1. (110) surface of niobium carrying 3.3 F per nm² on the terrace, etch step *NbF + *F → NbF2(g) (the Nb is an adatom, and takes F from the terrace), A = 1.23 nm² per surface cell: r2SCAN+rVV10 (remark: not checked against measurements) ΔE$_{rxn}$ before desorption of the products -0.34 eV
2. hafnium nitride (space group Fm$\bar{3}$m), vacancy-assisted bismuth migration, Hf-site substitutional–vacancy pair, vacancy also on the Hf site: PBEsol on r2SCAN geometries (remark: not checked against measurements) solute–vacancy binding enthalpy at 0 K (positive when the pair is bound) 0.32 eV